Computed values

crystal	symmetry	system	functional	remark	result
La₂MnIr₃	R3̄m	substitutional silver on the iridium site (Ag_Ir), 1 in 12	r2SCAN	-	electronic density of states near the Fermi level (within about 0.4 eV) 0.649 states/eV per atom; spin polarisation of the electronic states near the Fermi level -6.61 %; total spin moment ms of the cell 14.05 μB; maximum site-projected spin moment 3.730 μB
Pt₉AuCu₂	P4/mmm	neutral platinum-site vacancy (V_Pt) (site 2 of 4), 48-atom cell	r2SCAN	-	electronic density of states near the Fermi level (within about 0.4 eV) 0.865 states/eV per atom
NbSiSb	P4/nmm	-	PBEsol	-	electronic density of states near the Fermi level (within about 0.4 eV) 0.214 states/eV per atom
CeCr2CSi2	P4/mmm	neutral C-on-Si antisite, 24-atom cell	v2-sregTM	-	electronic density of states near the Fermi level (within about 0.4 eV) 1.167 states/eV per atom
TiAlCu₆	Pmm2	-	SOGGA	-	electronic density of states near the Fermi level (within about 0.4 eV) 0.464 states/eV per atom
ThSi2-type yttrium disilicide	I4₁/amd	-	MS0	-	electronic density of states near the Fermi level (within about 0.4 eV) 0.430 states/eV per atom
ScTiPt	P-62m	-	PBEsol	-	electronic density of states near the Fermi level (within about 0.4 eV) 0.947 states/eV per atom
Co₅Pd₃	I4/mmm	-	PBEsol	-	electronic density of states near the Fermi level (within about 0.4 eV) 1.118 states/eV per atom; spin polarisation of the electronic states near the Fermi level -70.47 %; maximum site-projected spin moment 1.851 μB
Sr₂Pt₄Ga₃Si	C222	-	optB88-vdW	-	electronic density of states near the Fermi level (within about 0.4 eV) 0.446 states/eV per atom
Zr₃Nb₂MoN₆	P6̄m2	-	r²SCAN+SOC	-	electronic density of states near the Fermi level (within about 0.4 eV) 0.430 states/eV per atom
ordered Zr₀.₅Ti₀.₅SeTe	-	substitutional bromine on the tellurium site (Br_Te) (site 4 of 4) in a sheet, 1 in 12	HISS	doubtful	electronic density of states near the Fermi level (within about 0.4 eV) 0.262 states/eV per atom
Sc₆Si₂C	Fm3̄m	substitutional tungsten on the scandium site (W_Sc), 1 in 24	HSE06	-	electronic density of states near the Fermi level (within about 0.4 eV) 0.679 states/eV per atom
VPd₁₁	Cmmm	-	PBEsol	-	electronic density of states near the Fermi level (within about 0.4 eV) 1.168 states/eV per atom; GH 71.83 GPa; modulus of elasticity (Hill average) 193.4 GPa; Voigt-Reuss-Hill Poisson ratio ν_VRH 0.346; longitudinal wave velocity of the polycrystalline aggregate 5.095 km s⁻¹; shear sound speed (polycrystalline) 2.469 km s⁻¹
Pt₃Al	I4/mcm	substitutional lithium on the aluminum site (Li_Al), 25% Li	HSE06	-	electronic density of states near the Fermi level (within about 0.4 eV) 0.522 states/eV per atom
Mn₃P	I4̄	-	PBEsol	-	electronic density of states near the Fermi level (within about 0.4 eV) 1.166 states/eV per atom; spin polarisation of the electronic states near the Fermi level -1.62 %; maximum site-projected spin moment 0.788 μB
Ti₂Ir	I4/mmm	neutral iridium on the titanium site (Ir_Ti), 27-atom cell	LDA	-	electronic density of states near the Fermi level (within about 0.4 eV) 0.673 states/eV per atom
Ca2AlO4	I4/mmm	Zn substituting for Al, 1 in 5	PBEsol	-	electronic density of states near the Fermi level (within about 0.4 eV) 0.583 states/eV per atom
ordered TaSe₁.₂₅S₀.₇₅	Cm	-	r2SCAN	-	electronic density of states near the Fermi level (within about 0.4 eV) 0.447 states/eV per atom
Hf₃Rh₂In₃	P6̄2m	-	r2SCAN	-	electronic density of states near the Fermi level (within about 0.4 eV) 0.438 states/eV per atom
Ti₃Ru₄Al	Pmmm	-	r2SCAN	-	electronic density of states near the Fermi level (within about 0.4 eV) 0.390 states/eV per atom; GH 113.7 GPa; modulus of elasticity (Hill average) 292.8 GPa; Voigt-Reuss-Hill Poisson ratio ν_VRH 0.287; longitudinal wave velocity of the polycrystalline aggregate 6.713 km s⁻¹; shear sound speed (polycrystalline) 3.668 km s⁻¹
Hf₃Ge₂	P4/mbm	substitutional calcium on the hafnium site (Ca_Hf) (4-fold site), 1 in 18	PBEsol	-	electronic density of states near the Fermi level (within about 0.4 eV) 0.625 states/eV per atom
Ba₅Sb₃	P6₃/mcm	-	vdW-DF2	-	electronic density of states near the Fermi level (within about 0.4 eV) 0.408 states/eV per atom
La₉In₃N₂	P3̄m1	substitutional tin on the indium site (Sn_In) (site 2 of 2), 1 in 6	r²SCAN+rVV10+SOC	-	electronic density of states near the Fermi level (within about 0.4 eV) 0.832 states/eV per atom
Ga₂AlN₂P	P6₃mc	substitutional antimony on the phosphorus site (Sb_P), 1 in 6	HISS	-	electronic density of states near the Fermi level (within about 0.4 eV) 0.029 states/eV per atom